DFT results

Nb3CoNi2Si3 (space group P3m1) (-0.5% biaxial strain in the (0001) plane) was studied in PET-OMat-S (machine-learned potential), where its total energy per atom referenced to zero strain equals 0.380 meV/atom and its average in-plane stress (σ_xx + σ_yy)/2 (tensile > 0) equals -0.814 GPa.
4H-germanium (+4.5% shear strain between [11-20] and [1-100]) was studied in DFT-r2SCAN, where its total energy per atom referenced to zero strain equals 8.114 meV/atom and its σ_shear equals 2.528 GPa.